Computed values

According to evGW0 from r²SCAN, GaAl(PO4)2 (C2) has a smallest direct gap from eigenvalue self-consistent GW0 of 9.36 eV.
At the r2SCAN level, Rh$_{3}$InPbSe$_{2}$ (R$\bar{3}$m, No. 166) shows a volume per atom of 19.4 Å³/atom.
At the PBE level, AlSF (P-6m2) shows a ρ$_{calc}$ of 2.50 g/cm3, a signed distance to the hull of all other phases (positive above) of 218 meV atom⁻¹ and a cohesive energy (E$_{coh}$) of 4.49 eV per atom.
According to r²SCAN+rVV10, Tl$_{2}$BiGaTe$_{4}$ (I$\bar{4}$2m, No. 121) has a formation energy of -0.33 eV per atom.
According to r2SCAN, ScNb5Ga2Si2 (Amm2) has a formation energy of -0.61 eV per atom.
According to PBEsol, Rh2Pd2Be3Al (P4/mmm) has an Allen–Dynes logarithmic average frequency of 25.2 meV and a λ⟨ω²⟩ of 164 meV².
According to r2SCAN, lithium bismuthate (R3c, No. 161) has a B$_{0}$ of 105 GPa.
At the r2SCAN level, Li$_{4}$BaCu$_{2}$ (P4/mmm, No. 123) shows a magnetic moment of 0.00 μ_B/atom.
According to r2SCAN, RaPH (P4/nmm) has a formation energy of -0.72 eV per atom.
At the PBEsol level, ScCu2Al (Fm-3m) shows a ρ$_{el}$-ph (T = 300 K, lowest-resistivity direction) of 14.11 μΩ·cm, a ρ$_{max}$/ρ$_{min}$ over crystal directions of 1.00 and an electrical resistivity of a square nanowire 8 nm wide at 300 K of 22.9 μΩ·cm.
According to HSE06, LiNbO3-type lithium tantalate has a computed band-gap energy of 5.38 eV. In experiments on it, the band gap is 4.7 eV.
According to r2SCAN, WTcRh$_{2}$ (P4/mmm, No. 123) has a ρ$_{calc}$ of 14.21 g/cm3, a cohesive energy (E$_{coh}$) of 6.46 eV per atom and a DOS at E$_{F}$ of 0.61 per eV per atom.
At the r2SCAN level, lithium metasilicate (Cmc2$_{1}$, No. 36) shows a low-frequency dielectric constant of 6.1. Experimentally, it has a static permittivity of 6.7 (1 kHz to 10 MHz).
At the r2SCAN level, digallium triselenide (R3m, No. 160) shows a r2SCAN electronic dielectric constant of 7.94. Experiment gives Ga2Se3 (phase not stated) an electronic permittivity of 8.9.
According to r²SCAN+rVV10, lead uranate (R$\bar{3}$m, No. 166) has a lowest optical phonon frequency at Γ of 72 cm^-1, a top of the phonon spectrum at Γ with the LO–TO correction applied of 698 cm^-1 and a mean infrared-active phonon frequency of 126 cm^-1.
According to PBEsol, BaLaAu$_{2}$Sb$_{2}$ (P$\bar{3}$m1, No. 164) has a magnetic moment of 0.00 μ_B/atom.